- otherwise H-terminated 4H-SiC(000-1) with bilayer steps, reaction C3H8(g) → CH(CH3)2* + H* (dissociative adsorption) at two neighbouring atoms of a step's edge (bare Si and bare Si), 2.62 nm² supercell: ωB97M-V//r²SCAN+rVV10 (remark: r2SCAN+rVV10 missed its lab check on barriers; a spin crossing wasn't calculated; a structure isn't fully relaxed) activation barrier (from the adsorbed state) 0.80 eV, overall barrier (largest rise from any state to a later one) 0.80 eV
- AlMe2Cl adsorbed on α-cristobalite SiO2(101) with 4.9 Si-H per nm², molecular adsorption, coverage 0.61 nm⁻²: rev-vdW-DF2//r²SCAN+rVV10 (remark: not checked against measurements; counts from the monomer, though the vapour can be largely dimers) adsorption energy (negative if bound) -0.57 eV